Calculated properties

Formula	Theory	Remark	Interlayer adhesion energy [meV/Å^2]	van der Waals gap [angstrom]	Interface dipole [eV]
2D heterostructure MoSi2N4/PtS2	r2SCAN+rVV10	-	17.6	3.32	-0.136
2D heterostructure PtSTe/WSeTe	r2SCAN+rVV10	-	15.9	3.95	0.0953
PtS2 on Mo0.25W0.75Se2	r2SCAN+rVV10	-	16.2	3.47	0.107
HfNI on ZrNCl	r2SCAN+rVV10	-	13.9	3.56	0.0367
2D heterostructure In2Se3-oct/In2Se3-tet	r2SCAN+rVV10	unreliable, as it has next to no gap	12.1	3.48	0.217
2D heterostructure WSSe/MoTeS	r2SCAN+rVV10	-	18.0	3.44	-0.122
2D heterostructure GaSe/PbI2	r2SCAN+rVV10	-	9.81	3.67	0.0239
2D heterostructure CdBr2/BiTeBr	r2SCAN+rVV10	-	9.08	3.46	-0.00819
2D heterostructure ZrSe2/WSeS	r2SCAN+rVV10	-	15.6	3.42	0.0468
2D heterostructure SnS2/WS2	r2SCAN+rVV10	-	15.0	3.40	-0.00849
CaI2 on PtO2	r2SCAN+rVV10	-	11.3	3.19	-0.129
2D heterostructure ZrSSe/PtTe2	r2SCAN+rVV10	unreliable, as it has next to no gap	14.9	3.51	0.399
2D heterostructure W0.5Mo0.5Se2/antimonene	r2SCAN+rVV10	-	13.9	3.69	0.0195
2D heterostructure MgI2/MoSeS	r2SCAN+rVV10	-	12.3	3.56	-0.131
Ca(OH)2 on HfS2	r2SCAN+rVV10	-	12.3	2.28	-0.215
2D heterostructure ZrNI/ZrNCl	r2SCAN+rVV10	-	13.6	3.56	0.0377
2D heterostructure MoTe2/MoTeS	r2SCAN+rVV10	-	17.9	3.56	-0.215
WTeS on WTeSe	r2SCAN+rVV10	-	17.8	3.43	0.0572
2D heterostructure MoSSe/MoS2	r2SCAN+rVV10	-	17.8	3.49	-0.0632
2D heterostructure CaI2/HfS2	r2SCAN+rVV10	-	10.0	3.61	-0.0664
2D heterostructure TeO2/phosphorene	r2SCAN+rVV10	-	16.7	3.14	-0.0787
2D heterostructure PtTeSe/HfS2	r2SCAN+rVV10	-	14.3	3.34	-0.00556
2D heterostructure YOBr/In2Se3-oct	r2SCAN+rVV10	-	11.0	3.54	-0.0881
2D heterostructure MgBr2/ZrNCl	r2SCAN+rVV10	-	10.6	3.35	0.0123
PtSTe on GaSe	r2SCAN+rVV10	-	13.0	3.80	0.0112
2D heterostructure PtS2/MoS2	r2SCAN+rVV10	-	16.1	3.40	0.0116
2D heterostructure WSTe/MoS2	r2SCAN+rVV10	-	18.5	3.67	-0.160
WSSe on ZrSeS	r2SCAN+rVV10	-	15.7	3.46	-0.0914
GaTe on WSeS	r2SCAN+rVV10	-	14.5	3.61	-0.0701
PtSe2 on SnSe2	r2SCAN+rVV10	-	13.8	3.44	0.0537
2D heterostructure CF/MoS2	r2SCAN+rVV10	-	15.4	3.02	-0.0411
2D heterostructure W0.25Mo0.75S2/WS2	r2SCAN+rVV10	-	17.9	3.40	0.0282